Simulation summary

Q: What does DFT-HSE06 give for the (001) surface plane of BaY₂PtO₅ (barium yttrium platinum oxide) in P4/mbm, tetragonal (terminated by a half-occupied layer of O, with Y₂O beneath, from the bulk band edges)?
A: The ionisation energy is 6.61 eV.

Task: estimate the DFT-HSE06 result for the (001) surface plane of Li₄UO₅ (lithium uranium oxide) in I4/m, tetragonal (Li₄UO₅-terminated, with Li₄UO₅ beneath, from the bulk band edges).
Answer: ionisation energy 5.80 eV

Q: What does r²SCAN+rVV10 give for the (100) surface of C8H24Cl4N2Pb in Cmc21 (ending in H over 2 H, C and C, from the bulk band edges)?
A: The ionisation energy is 5.54 eV.

Task: estimate the DFT-HSE06 result for the BaSrSiS₄(001) surface in P2₁/m, monoclinic (Ba-terminated, with S beneath, from the bulk band edges).
Answer: ionisation energy 4.58 eV

Task: estimate the DFT-HSE06 result for the (101) surface of Sr3Al2O6 in I4/mmm (ending in AlO over O, from the bulk band edges).
Answer: ionisation energy 5.07 eV

Q: What does DFT-HSE06 give for the (110) surface of AsSe2 in C2/m (ending in As over Se, from the bulk band edges)?
A: The ionisation energy is 5.39 eV.

Q: What does r²SCAN+rVV10 give for the (100) surface of CuInGeSe4 in I-4 (ending in half a plane of Se over half a plane of Se and CuInGe, from the bulk band edges)?
A: The ionisation energy is 5.88 eV.

Q: What does DFT-HSE06 give for the Ag₂AlBS₄(110) surface in I4̄, tetragonal (S-terminated, with AgB beneath, from the bulk band edges)?
A: The ionisation energy is 6.54 eV.

Q: What does DFT-HSE06 give for the (210) surface plane of MgHg₃Te₄ (magnesium mercury telluride) in P4̄3m, cubic (terminated by a half-occupied layer of Hg, with a half-occupied layer of Te, Mg (out of MgHg) and 2 Te beneath, from the bulk band edges)?
A: The ionisation energy is 5.32 eV.

Q: What does DFT-HSE06 give for the rhombohedral lanthanum cobalt manganite(112̄0) surface (O-terminated, with O and O beneath, from the bulk band edges)?
A: The ionisation energy is 6.19 eV.

Q: What does DFT-HSE06 give for the double perovskite Ba₂LuSbO₆(100) surface (O-terminated, with 2 Ba beneath, from the bulk band edges)?
A: The ionisation energy is 4.96 eV.

Task: estimate the r²SCAN+rVV10 result for the (100) surface of Ba2GaSbS5 in Pnma (ending in S over Sb, from the bulk band edges).
Answer: ionisation energy 6.22 eV

Task: estimate the DFT-r2SCAN result for the (010) surface plane of cesium yttrium pyrophosphate (CsYP₂O₇) in P2₁/c, monoclinic (O-terminated, with O beneath, from the bulk band edges).
Answer: ionisation energy 6.01 eV

Q: What does DFT-HSE06 give for the (010) surface plane of NaPr₂IrO₆ (sodium praseodymium iridium oxide) in P2₁/c, monoclinic (O-terminated, with O and Pr beneath, from the bulk band edges) (remark: 4f levels left out)?
A: The ionisation energy is 5.36 eV.

Task: estimate the DFT-r2SCAN result for the (110) surface plane of Zn₃BeO₄ (zinc beryllium oxide) in Pmn2₁, orthorhombic (BeO-terminated, with ZnO beneath, from the bulk band edges).
Answer: ionisation energy 6.58 eV

Q: What does DFT-r2SCAN give for the (001) surface plane of Mg₆Sn₂Ge (magnesium tin germanide) in Immm, orthorhombic (terminated by a half-occupied layer of Mg₂Ge, with Mg₂Sn beneath, from the bulk band edges)?
A: The ionisation energy is 3.58 eV.

Q: What does DFT-r2SCAN give for the (201̄) surface plane of Sr₂In₂O₅ (strontium indium oxide) in C2/m, monoclinic (terminated by a half-occupied layer of O, with Sr beneath, from the bulk band edges)?
A: The ionisation energy is 3.44 eV.

Task: estimate the DFT-HSE06 result for the (01-1) surface of Y4Zr3O12 in P-1 (ending in 2 O over O, from the bulk band edges).
Answer: ionisation energy 7.47 eV

Q: What does DFT-HSE06 give for the Ag₂HgGeTe₄(112) surface in I4̄, tetragonal (Te-terminated, with Ag₂HgGe beneath, from the bulk band edges)?
A: The ionisation energy is 6.04 eV.

Q: What does DFT-HSE06 give for the (100) surface plane of barium pyroborate (Ba₂B₂O₅) in P2₁/c, monoclinic (O-terminated, with Ba and O beneath, from the bulk band edges)?
A: The ionisation energy is 5.25 eV.

Q: What does DFT-HSE06 give for the RbBiSiS₄(102̄) surface in P2₁/c, monoclinic (Bi-terminated, with 2 S beneath, from the bulk band edges)?
A: The ionisation energy is 5.99 eV.

Task: estimate the r²SCAN+rVV10 result for the Bi₃SbTe₆(101̄) surface in P2₁/m, monoclinic (Te-terminated, with Bi beneath, from the bulk band edges).
Answer: ionisation energy 5.23 eV

Task: estimate the DFT-HSE06 result for the GeSiO₄(011̄2) surface in P3₁21, trigonal (O-terminated, with O beneath, from the bulk band edges).
Answer: ionisation energy 9.35 eV

Q: What does DFT-r2SCAN give for the (11-1) surface of AuAsO4 in C2/c (ending in O (out of AsO2) over AsO (out of AsO2) and O, from the bulk band edges)?
A: The ionisation energy is 7.99 eV.